## amorphous InGaZnO4 of low density (5.24 g/cm³), O atom (bonded to 2 In and 1 Ga; 2.80 Å from the defect) at interstitial H (charge +1; as a hydroxyl; nearest metals Zn at 2.4 Å, In at 2.6 Å, Zn at 2.6 Å, Zn at 2.8 Å and In at 2.9 Å)
LAK on r²SCAN geometries results
remark: such values missed their lab check; a learned potential made the glass
¹⁷O quadrupole coupling constant (C_Q): 5.10 MHz

## In<sub>2</sub>O<sub>3</sub> (amorphous), O atom (bonded to 3 In; 2.46 Å from the defect) at interstitial H (charge +1; as a hydroxyl; nearest metals In at 2.6 Å, In at 2.6 Å, In at 2.7 Å, In at 3.1 Å and In at 3.3 Å)
HSE06 on r²SCAN geometries results
remark: such values missed their lab check; a learned potential made the glass
¹⁷O quadrupole coupling constant (C_Q): 5.05 MHz

## amorphous Ga2O3, O atom (bonded to 3 Ga; 4.00 Å from the defect) at an O vacancy holding two H (charge +2; as one H on metal and a hydroxyl; the missing O was bonded to 4 Ga; nearest metals Ga at 1.8 Å, Ga at 2.1 Å, Ga at 2.2 Å, Ga at 2.4 Å and Ga at 3.3 Å)
HSE06 on r²SCAN geometries results
remark: such values missed their lab check; a learned potential made the glass
¹⁷O quadrupole coupling constant (C_Q): 6.08 MHz

## amorphous In-Ga-Zn oxide (In:Ga:Zn = 2:1:2), O atom (bonded to 1 In, 1 Ga and 1 Zn; 3.32 Å from the defect) at interstitial H (charge -1; as a hydroxyl; nearest metals Ga at 2.5 Å, Ga at 2.6 Å, Zn at 2.7 Å, Zn at 2.7 Å and Zn at 3.0 Å)
LAK on r²SCAN geometries results
remark: such values missed their lab check; a learned potential made the glass; it may ionize in a larger cell; metals trap two of the electrons, and in HSE06 such forms are almost never as stable as charge +1; includes a lasting rearrangement of the glass
¹⁷O quadrupole coupling constant (C_Q): 5.48 MHz

## amorphous oxide with a metal composition of In:Ga:Zn = 1:3:2, O atom (bonded to 3 In and 1 Zn at 1.97 to 2.26 Å), defect-free, quenched sample 4
r²SCAN results
remark: such values missed their lab check; a learned potential made the glass
¹⁷O quadrupole coupling constant (C_Q): 2.53 MHz
EFG asymmetry parameter η: 0.84

## non-crystalline In-Ga oxide of metal composition In:Ga = 2:1, O atom (bonded to 3 In and 1 Ga; 3.32 Å from the defect) at an O vacancy holding one H (charge -1; as H on metal; the missing O was bonded to 2 In and 1 Ga; nearest metals In at 1.4 Å, In at 1.9 Å, Ga at 2.2 Å, In at 3.4 Å and In at 3.4 Å)
HSE06 on r²SCAN geometries results
remark: such values missed their lab check; a learned potential made the glass; metals trap two of the electrons, and in HSE06 such forms are almost never as stable as charge +1
¹⁷O quadrupole coupling constant (C_Q): -3.02 MHz

## amorphous oxide with a metal composition of In:Ga:Zn = 4:2:3, O atom (bonded to 1 In, 1 Ga and 1 Zn; 2.93 Å from the defect) at an O vacancy holding one H (charge -1; as H on metal; the missing O was bonded to 1 In, 1 Ga and 1 Zn; nearest metals Zn at 1.8 Å, In at 1.8 Å, In at 2.8 Å, In at 2.9 Å and Ga at 3.1 Å)
LAK on r²SCAN geometries results
remark: such values missed their lab check; a learned potential made the glass; metals trap two of the electrons, and in HSE06 such forms are almost never as stable as charge +1
¹⁷O quadrupole coupling constant (C_Q): 5.58 MHz

## non-crystalline In-Zn oxide of metal composition In:Zn = 1:1, O atom (bonded to 1 In and 3 Zn; to 2 In and 2 Zn without the defect; 3.06 Å from the defect) at an O vacancy holding one H (charge +1; as H on metal; the missing O was bonded to 1 In and 3 Zn; nearest metals Zn at 1.9 Å, Zn at 2.0 Å, Zn at 2.2 Å, In at 2.4 Å and Zn at 3.0 Å)
LAK on r²SCAN geometries results
remark: such values missed their lab check; a learned potential made the glass
¹⁷O quadrupole coupling constant (C_Q): 1.85 MHz